| Formula | System | Functional | d(Rh–H) [Å] | d(Rh–P) [Å] | Angle subtended at Rh by H and P [deg] |
|---|---|---|---|---|---|
| gaseous RhH(PF3)⁻ | doublet, anion of: hydrido(trifluorophosphine)rhodium | ωB97X-D3(BJ) | 1.745 | 2.084 | 180 |